Crystal	Case	Theory	Remark	Result
amorphous multicomponent oxide with In, Ga and Zn cations in a mole ratio of 3:1:1	O atom (bonded to 3 In and 1 Ga at 1.91 to 2.38 Å), defect-free, quenched sample 8	r²SCAN with semicore states	such values missed their lab check; a learned potential made the glass	quadrupole coupling C_Q of ¹⁷O 2.91 MHz
amorphous In-Ga-Zn oxide (In:Ga:Zn = 3:2:1)	O atom (bonded to 2 In and 1 Ga; 3.11 Å from the defect) at an O vacancy (charge +2; the missing O was bonded to 1 In and 2 Ga; nearest metals In at 2.2 Å, Ga at 2.4 Å, Ga at 3.2 Å, In at 3.7 Å and Ga at 3.8 Å)	LAK on r²SCAN geometries	such values missed their lab check; a learned potential made the glass	quadrupole coupling C_Q of ¹⁷O 3.18 MHz
amorphous oxide of In and Zn in the atomic ratio 1:2	O atom (bonded to 1 In and 3 Zn at 1.91 to 2.22 Å), defect-free, quenched sample 5	LAK on r²SCAN geometries	such values missed their lab check; a learned potential made the glass	quadrupole coupling C_Q of ¹⁷O 2.04 MHz
amorphous In-Ga-Zn oxide (In:Ga:Zn = 1:3:6)	O atom (bonded to 1 Ga and 2 Zn; to 1 Ga and 3 Zn without the defect; 2.89 Å from the defect) at an O vacancy (charge +2; the missing O was bonded to 1 Ga and 3 Zn; nearest metals Zn at 2.2 Å, Ga at 2.3 Å, Zn at 2.5 Å, Zn at 2.6 Å and Ga at 3.1 Å)	HSE06 on r²SCAN geometries	such values missed their lab check; a learned potential made the glass; includes a lasting rearrangement of the glass	quadrupole coupling C_Q of ¹⁷O 4.05 MHz
amorphous multicomponent oxide with In, Ga and Zn cations in a mole ratio of 2:1:3	O atom (bonded to 1 In, 1 Ga and 1 Zn; 3.33 Å from the defect) at interstitial H (charge -1; as H on metal; nearest metals In at 1.9 Å, In at 2.0 Å, In at 3.0 Å, Zn at 3.5 Å and Zn at 3.6 Å)	DFT (r2SCAN)	such values missed their lab check; a learned potential made the glass; usually not the lowest form at this charge; includes a lasting rearrangement of the glass	quadrupole coupling C_Q of ¹⁷O 3.41 MHz; field-gradient asymmetry η 0.43
amorphous oxide of In and Ga in the atomic ratio 1:1	O atom (bonded to 1 In and 2 Ga; 2.98 Å from the defect) at an O vacancy (charge 0; the missing O was bonded to 2 In and 1 Ga; nearest metals Ga at 1.6 Å, In at 2.0 Å, In at 2.3 Å, In at 3.6 Å and In at 3.7 Å)	HSE06 on r²SCAN geometries	such values missed their lab check; a learned potential made the glass	quadrupole coupling C_Q of ¹⁷O 6.40 MHz
amorphous multicomponent oxide with In, Ga and Zn cations in a mole ratio of 10:1:1	O atom (bonded to 3 In and 1 Ga at 1.84 to 2.36 Å), defect-free, quenched sample 7	LAK on r²SCAN geometries	such values missed their lab check; a learned potential made the glass	quadrupole coupling C_Q of ¹⁷O -2.11 MHz
amorphous oxide of Ga and Zn in the atomic ratio 5:1	O atom (bonded to 2 Ga and 1 Zn; 3.11 Å from the defect) at an O vacancy (charge +2; the missing O was bonded to 3 Ga; nearest metals Ga at 1.8 Å, Ga at 1.9 Å, Ga at 2.6 Å, Ga at 3.2 Å and Ga at 3.3 Å)	LAK on r²SCAN geometries	such values missed their lab check; a learned potential made the glass; includes a lasting rearrangement of the glass	quadrupole coupling C_Q of ¹⁷O 4.82 MHz